r²SCAN+rVV10 run on one Sn atom on free-standing monolayer h-BN with a four-atom hole (one N and its three neighbours) whose 6 rim atoms each carry one H, at the transition state for passing through finished: deformation energy of the sheet = 0.99 eV
DFT (PBEsol) run on W₅Si₃ (I4/mcm), W randomly substituted for Si, 6.2 defects per 100 lattice sites, i.e. 17% of the Si sublattice finished: typical distance from Si to the nearest Si = 3.28 Å, typical distance from Si to the nearest W = 2.52 Å, typical distance from W to the nearest W = 2.65 Å
PBEsol (partly with r²SCAN force constants) + T-matrix and Boltzmann transport run on 4H-SiC (P6₃mc), Si-site Cr (Cr_Si), polytype 4H, site Si(h), charge state 0, 2 unpaired e⁻, defect conc. 1E20/cm³ (remark: the same calculation in r2SCAN missed its lab check; leaves out scattering by the defect's spin or reorientation; from a small supercell, whose images affect the defect strongly) finished: mean phonon-defect scattering rate from the mass change alone (2 THz) = 0.065 ns⁻¹, mean phonon-defect scattering rate from the mass change alone (3 THz) = 0.38 ns⁻¹, mean phonon-defect scattering rate from the mass change alone (4 THz) = 1.5 ns⁻¹, mean phonon-defect scattering rate from the mass change alone (6 THz) = 19 ns⁻¹, mean phonon-defect scattering rate from the mass change alone (8 THz) = 73 ns⁻¹, mean phonon-defect scattering rate from the mass change alone (12 THz) = 37 ns⁻¹
ωB97M-V//ωB97X-D3(BJ) run on gas-phase dissociative ionization e⁻ + ZrMe2 → ZrMe⁺ + CH3 + 2 e⁻ (remark: not checked against measurements; a ground state's spin is unsure) finished: thermochemical threshold energy at 0 K = 9.12 eV
r²SCAN ΔSCF run on TiN(001)/m-ZrO₂(010)/TiN(001) stack with 5.5 extra O atoms per nm², Ti atom (bonded to 5 N at 2.00 to 2.38 Å, 1 O at 2.20 Å and 1 Cl at 2.39 Å; bonded to the added Cl; in the electrode's outer plane) at Cl on O's site (2.1 Å into the monoclinic ZrO2(010) from the electrode's outer plane) in a stack (remark: atoms' shifts narrowly missed their lab check; one small model of the interface) finished: core-level Ti 2p binding-energy shift (relative to the same atom without the defect) = -0.65 eV
DFT (r2SCAN) run on ordered inverse spinel Zn₂SnO₄ (P4₁22), Na in an interstitial position (Naᵢ) finished: distance from the Na atom to its nearest neighbour, O (charge +1) = 2.12 Å
harmonic transition-state theory on optB88-vdW//rev-vdW-DF2 run on reaction NH2* + NH* → NH3* + N* on Hf/N-terminated HfN(100) (remark: the same calculation in rev-vdW-DF2 missed its lab check on barriers; the program warned about an electronic state) finished: log10 of the forward rate constant in s⁻¹ (200 °C, per site at unit coverages) = -2.3, log10 of the forward rate constant in s⁻¹ (300 °C, per site at unit coverages) = 0.6, log10 of the forward rate constant in s⁻¹ (400 °C, per site at unit coverages) = 2.6
HSE06 on r²SCAN geometries run on am-InGaZnO₄, Zn atom (bonded to 4 O; 3.94 Å from the defect) at an O vacancy holding one H (charge +1; as H on metal; the missing O was bonded to 1 In and 3 Zn; nearest metals Zn at 1.8 Å, Zn at 2.0 Å, In at 2.2 Å, Zn at 2.6 Å and Ga at 3.3 Å) (remark: such values missed their lab check; a learned potential made the glass) finished: quadrupole coupling C_Q of ⁶⁷Zn = 25.5 MHz
r²SCAN on r²SCAN+rVV10 geometries run on a free-standing (010) film of 6 cation layers cut from monoclinic (P21/c) ZrO2, with 1 HF taken up on each face per 27 Å² cell (remark: not checked against measurements) finished: surface energy (mean of both faces, relative to the crystal and free HF at 0 K) = 0.27 J/m², energy relative to the bulk monoclinic (P21/c) phase and free HF at 0 K = 76.1 meV per cation, energy change from the bare film (per HF taken up, negative if favorable) = -1.864 eV
r²SCAN+rVV10 run on Ta adatom on free-standing single-layer hexagonal BN with an SW defect, relaxed adsorption configuration, approached from below (remark: this method missed its lab check; the atom heals the defect) finished: height above the sheet's mid-plane = -1.75 Å
r²SCAN+rVV10 run on a bilayer of WSSe (Se-W-S from the bottom) on MoSSe (S-Mo-Se from the bottom) with its upper layer shifted 5/12 of the cell's long diagonal from AbA AbA stacking, sites lettered from the bottom, anions in capitals, strained to a common lattice, AbA BcB is at 1/3 (remark: not checked against measurements) finished: energy relative to AbA BcB stacking = 7.16 meV per unit cell, interlayer spacing between the facing atomic planes = 3.379 Å, electrostatic potential step (vacuum above minus below) = 30.7 mV
RPBE//rev-vdW-DF2 run on breakdown of CCHCC already adsorbed on cobalt (0001) into CHC* and C2* finished: activation barrier from the adsorbed reactant = 1.25 eV